Computed values

crystal; symmetry; case; functional; remark; result
cubic cesium silver antimony bromide; -; -3% biaxial strain in the (001) plane; PET-OMat-S (machine-learned potential); -; volume 35.8 Å³ per atom
MgCd2HgS4; Cm; -; MACE-MPA-0+D3(BJ) (machine-learned potential); -; lowest optical phonon at the zone centre (negative if imaginary) 27.26 cm⁻¹
lithium nickelate; #123; on the lattice of LiTiO2; LDA+U; -; "density of states within about 0.2 eV of the Fermi level 0.443 states/eV per atom; mean Fermi velocity 2.965 10⁵ m/s; spin polarisation near the Fermi level 86.44 %"
ordered Ga0.5Al0.5P; #31; -; GGA-PBE; -; "density 3.158 g/cm³; mean distance to the nearest neighbour 2.381 Å; lattice constant a 3.895 Å; lattice constant b 7.789 Å; lattice constant c 5.499 Å; mean distance from the P site to its 4 nearest neighbours 2.384 Å"
Ta2Nb2VN5; #12; at 9 GPa; GGA-PBE; -; density of states within about 0.2 eV of the Fermi level 0.451 states/eV per atom
H2HfWO6; #148; -; GGA-PBE; doubtful: it includes the strain energy of another functional's geometry; energy of formation -1.87 eV per atom
WMoN2; P3m1; P3m1 order with 12% unlike pairs; LDA; -; volume 9.8 Å³ per atom
CoCuAl3; I4mm; +1% biaxial strain in the (001) plane; GGA-PBEsol; -; "density of states within about 0.2 eV of the Fermi level 0.373 states/eV per atom; energy relative to the unstrained cell 1.268 meV/atom; mean in-plane stress, positive in tension 1.535 GPa"
KCr3O8; C2/m; -2% uniaxial strain along [001]; GGA-PBEsol; -; "longest distance from Cr to its first shell of neighbours 1.918 Å; mean transverse strain 0.364 %"
Y2ScInN4; #10; -2.4% biaxial strain in the (001) plane; GGA-PBEsol; -; volume 12.6 Å³ per atom
Hf2NbO6; #164; -; r²SCAN; -; density of states within about 0.2 eV of the Fermi level 0.694 states/eV per atom
SnPbSi2Ge4; #42; -3% biaxial strain in the (001) plane; LDA; -; "density of states within about 0.2 eV of the Fermi level 0.038 states/eV per atom; energy relative to the unstrained cell 17.30 meV/atom; mean in-plane stress, positive in tension -3.935 GPa"
HfTaNb2Si4; #47; -; r²SCAN; doubtful: it includes the strain energy of another functional's geometry; energy of formation -0.33 eV per atom
MnFe2Co9; P4/mmm; -; MEAM (force field); -; bulk modulus 204 GPa
LuPt5; #191; -; GGA-PBEsol; -; "density 18.17 g/cm³; mean distance to the nearest neighbour 2.707 Å; lattice constant a 5.240 Å; lattice constant c 4.422 Å; mean distance from the Lu site to its 18 nearest neighbours 3.294 Å"
Na6CdI8; Fm-3m; -; GGA-PBEsol; -; volume 34.5 Å³ per atom